Calculations on Cr3Si-type V$_{3}$As (+1.5% biaxial (110) strain at constant perpendicular cell length) with PBEsol yield an energy relative to the unstrained cell of 8.113 meV/atom and a mean in-plane stress, positive in tension of 6.883 GPa.
Calculations on Al$_{2}$MgO$_{4}$ (Imma, no. 74) ((010) biaxial strain, ε = +1.2%) with PBE yield an energy relative to the unstrained cell of 3.531 meV/atom and a mean in-plane stress, positive in tension of 4.835 GPa.
With PBE+D3(BJ), we obtain for Pt$_{3}$S$_{2}$Se$_{4}$ (C2/m, no. 12) ((001) biaxial strain, ε = -0.8%) an energy relative to the unstrained cell of 1.501 meV/atom and a mean in-plane stress, positive in tension of -1.565 GPa.
With rigid-ion Morse (force field), we obtain for ordered Sn$_{0.5}$Si$_{0.5}$O$_{2}$ (Cmmm, no. 65) (+1.5% biaxial (010) strain at constant perpendicular cell length) an energy relative to the unstrained cell of 9.789 meV/atom and a mean in-plane stress, positive in tension of 9.989 GPa.
Calculations on ordered InGa$_{0.5}$Al$_{0.5}$O$_{3}$ (R3, no. 146) (uniaxial strain ∥ [11-20]: +3%, transverse dimensions constant) with MACE-MPA-0+D3(BJ) (machine-learned potential) yield an energy relative to the unstrained cell of 9.667 meV/atom and a uniaxial stress, positive in tension of 9.326 GPa.
With non-SCC DFTB (tight binding), we obtain for orthorhombic tridymite (SiO$_{2}$) (C222$_{1}$, no. 20) ((001) biaxial strain, ε = -1%) an energy relative to the unstrained cell of 0.629 meV/atom and a mean in-plane stress, positive in tension of -0.726 GPa.
With PBE, we obtain for orthorhombic perovskite PbBaO$_{3}$ (-0.5% strain applied along the [100] axis) an energy relative to the unstrained cell of 0.209 meV/atom and a uniaxial stress, positive in tension of -0.717 GPa.
Calculations on w-BN (P63mc) (+1.5% biaxial strain in the (0001) plane, other dimensions held) with PBE yield an energy relative to the unstrained cell of 8.467 meV/atom and a mean in-plane stress, positive in tension of 14.61 GPa.
Calculations on an atomically thin sheet of MoW$_{2}$Te$_{2}$SSe$_{3}$ (biaxial strain ε$_{∥}$ = +0.75%) with Stillinger-Weber (force field) yield an energy relative to the unstrained cell of 1.462 meV/atom and a mean in-plane stress, positive in tension of 0.944 N/m.
Calculations on CaK$_{2}$C$_{2}$O$_{6}$ (R-3m, no. 166) (+3% biaxial (0001) strain at constant perpendicular cell length) with MACE-MPA-0 (machine-learned potential) yield an energy relative to the unstrained cell of 11.74 meV/atom and a mean in-plane stress, positive in tension of 3.924 GPa.
With PET-OMat-S (machine-learned potential), we obtain for MoCrN$_{2}$ (P3m1, no. 156) ((0001) biaxial strain, ε = -1.5%) an energy relative to the unstrained cell of 8.300 meV/atom and a mean in-plane stress, positive in tension of -10.06 GPa.
Calculations on AuHf$_{2}$ (I4/mmm, no. 139) ((001) biaxial strain, ε = +4.5%) with PET-OMat-S (machine-learned potential) yield an energy relative to the unstrained cell of 27.93 meV/atom and a mean in-plane stress, positive in tension of 4.779 GPa.
With rev-vdW-DF2, we obtain for MoSeTe (P-6m2, no. 187) ((0001) biaxial strain, ε = +2.4%) an energy relative to the unstrained cell of 13.75 meV/atom and a mean in-plane stress, positive in tension of 3.973 GPa.
With revPBE+D3(BJ), we obtain for rhombohedral Bi (R-3m) (+4.5% shear strain between [1-100] and [0001]) an energy relative to the unstrained cell of 6.078 meV/atom and a shear stress of 1.225 GPa.
Calculations on cubic AlLaO$_{3}$ (+1.5% biaxial (001) strain at constant perpendicular cell length) with PBEsol yield an energy relative to the unstrained cell of 6.989 meV/atom and a mean in-plane stress, positive in tension of 6.786 GPa.
Calculations on diamond-cubic Sn ((111) biaxial strain, ε = -0.5%) with GFN1-xTB (tight binding) yield an energy relative to the unstrained cell of 0.561 meV/atom and a mean in-plane stress, positive in tension of -0.510 GPa.